Simulation summary

1. polar orthorhombic (Pca21) ZrO2 with Y on 12.5% of the cation sites and Ta on 12.5% of the cation sites, stress-free, one quasi-random Zr24Y4Ta4O64 cell, uniform polarization reversal with the polar and spacer layers swapping roles: DFT (r2SCAN) (remark: not checked against measurements) energy of the reversed state relative to the start, with the dopants left in place -6.6 meV per formula unit, spontaneous polarization (half the charge switched along c) 49.6 μC/cm²
2. CoHf2P [#11], DFT-r2SCAN optimised structure, b_0 < a_0 < c_0: r2SCAN + spin-orbit coupling + Boltzmann transport with a constant relaxation time (remark: the same calculation in r2SCAN missed its lab check on Hall coefficients for a constant mean free path) ordinary weak-field Hall coefficient at 295 K (negative if electron-like) (averaged over directions) 0.210 ×10⁻¹⁰ m³/C